According to LDA, perovskite SrZrO3:Ce (1 Ce_Zr per 8 f.u.) (P-1, fully optimized at zero pressure, pseudocubic axes ordered a ≤ b ≤ c, single-domain fixed-cell response at 0 K) (remark: the same calculation in r2SCAN+rVV10 missed its lab check) has a lowest principal static permittivity of 30.6, a middle principal static permittivity of 31.9 and a highest principal static permittivity of 39.8.
At the PBEsol level, a (110) MgO/ZnO superlattice in the rock-salt structure (2 and 2 cation planes in turn, stress-free, space group Pmmn, pseudocubic axes a ≤ b, single domain at 0 K and fixed strain) (remark: not checked against measurements; r2SCAN+rVV10 misses the rise in permittivity seen in real (Be,Mg)O films) shows a lowest principal static permittivity of 14.9, a middle principal static permittivity of 16.0 and a highest principal static permittivity of 18.0.
At the LDA level, a coherent, periodic (111) multilayer of perovskite-phase BaTiO3 and CaTiO3 (alternating 3 and 1 cation layers, zero stress, P1, pseudocubic a ≤ b ≤ c, monodomain at 0 K, clamped) (remark: the same calculation in r2SCAN+rVV10 missed its lab check; the cell is polar, so this may be a frozen ferroelectric's response) shows a lowest principal static permittivity of 31.8, a middle principal static permittivity of 159 and a highest principal static permittivity of 232.
According to LDA, 2 Zr_Mg + 4 Li_Mg in 16-formula-unit rock-salt MgO (lowest-energy arrangement found, stress-free relaxation, SG C2/m, pseudocubic axes chosen so a ≤ b ≤ c, single domain at 0 K with strain fixed) (remark: the same calculation in r2SCAN+rVV10 missed its lab check; r2SCAN+rVV10 misses the rise in permittivity seen in real (Be,Mg)O films) has a lowest principal static permittivity of 12.9, a middle principal static permittivity of 13.0 and a highest principal static permittivity of 14.0.
At the LDA level, the layered Ruddlesden-Popper perovskite Ba5Ti4O13 (stress-free, space group Fmm2, the ideal Ruddlesden-Popper cell's axes a ≤ b, single domain at 0 K and fixed strain) (remark: the same calculation in r2SCAN+rVV10 missed its lab check; functionals disagree over twofold along one direction; the cell is polar, so this may be a frozen ferroelectric's response) shows a lowest principal static permittivity of 47.9, a middle principal static permittivity of 82.7 and a highest principal static permittivity of 128.
At the LDA level, perovskite BaTiO3 with 1 Sr for Ba and 1 Hf for Ti in 8 formula units (one quasi-random cell, stress-free, space group R3m, pseudocubic axes a ≤ b ≤ c, single domain at 0 K and fixed strain) (remark: the same calculation in r2SCAN+rVV10 missed its lab check; the cell is polar, so this may be a frozen ferroelectric's response) shows a lowest principal static permittivity of 44.2, a middle principal static permittivity of 71.4 and a highest principal static permittivity of 71.4.
According to r2SCAN+rVV10 with PBEsol's Born charges and ε∞, perovskite CaTiO3 with 1 Ca replaced by La and 1 Ti by Sc in a supercell of 8 formula units (constant-strain, single-domain values at 0 K for one stress-free quasirandom P1 structure, pseudocubic axes ordered a ≤ b ≤ c) (remark: this method missed its lab check; the perovskite cell's tilts and polarity may come from its cation order; a very soft mode makes the permittivity uncertain along one axis; functionals disagree on how polar it is; the cell is polar, so this may be a frozen ferroelectric's response; r2SCAN+rVV10 overestimates undoped CaTiO3's permittivity) has a lowest principal static permittivity of 133, a middle principal static permittivity of 177 and a highest principal static permittivity of 650.
According to r2SCAN+rVV10 with PBEsol's Born charges and ε∞, perovskite CaTiO3 with 4 Ca replaced by Nd and 4 Ti by Al in a supercell of 8 formula units (constant-strain, single-domain values at 0 K for one stress-free quasirandom P1 structure, pseudocubic axes ordered a ≤ b ≤ c) (remark: this method missed its lab check; the perovskite cell's tilts and polarity may come from its cation order; the cell is polar, so this may be a frozen ferroelectric's response; r2SCAN+rVV10 overestimates undoped CaTiO3's permittivity) has a lowest principal static permittivity of 32.1, a middle principal static permittivity of 40.9 and a highest principal static permittivity of 42.4.